First-principles data

* MgIn₂SeSTe₂ (P1): mBEEF (remark: doubtful: it includes the strain energy of another functional's geometry) formation energy referenced to the C2 phases of MgIn₂Se₂Te₂ and MgIn₂S₂Te₂ 0.055 meV atom⁻¹